Simulation summary

- Ba2MoWO6 (Fm-3m): MS-PBEl DOS within ~0.2 eV of E_F 0.170 states/eV per atom, spin polarization near E_F -66.40 %, largest local spin magnetic moment μ_spin 1.858 μB
- AlB4P4Sb (Imm2): r2SCAN meta-GGA volume 14.5 Å³ per atom
- post-perovskite MgGeO3 (Cmcm), -1% biaxial strain in the (100) plane: DFT (PBEsol) strong-absorption edge at α = 10 × 10⁴ cm⁻¹ 4.494 eV, 589 nm reflectivity 12.05 %, n(589 nm) 2.064, k (589 nm) 0.000, n(193 nm) 2.337, k (193 nm) 0.354; vs experiment: unstrained MgGeO3 (phase not stated): refractive index = 1.741 (at 589 nm, least principal value)
- BaRa2Ga3Si3H3 (R3): PET-MAD-S 1.6 (machine-learned potential) ΔE_f -0.41 eV/atom
- AuRh7 (Fm-3m): HSE12 K_0 270 GPa
- LiAgAlInS4 (I-4): HSE06 hybrid DFT calculated E_gap 3.01 eV
- Pu2SOF2 (P-4m2), P-4m2 order with 33% unlike pairs: HSE06 hybrid DFT (remark: doubtful) calculated E_gap 2.48 eV
- MgZrNi (P-62m): SevenNet-l3i5 (machine-learned potential) (remark: doubtful: it relaxed to a cell whose proportions differ from the given one's by over 8%) volume 17.3 Å³ per atom